scalar-relativistic Hartree-Fock run on an isolated pair of neutral S and Mn atoms, lowest electronic state found, relative to the separate atoms (remark: not checked against measurements) finished: V(r = 1.1 Å) = 44.77 eV, V(r = 1.2 Å) = 29.90 eV, V(r = 1.3 Å) = 20.20 eV, V(r = 1.4 Å) = 13.57 eV, V(r = 1.5 Å) = 8.563 eV, V(r = 1.6 Å) = 4.999 eV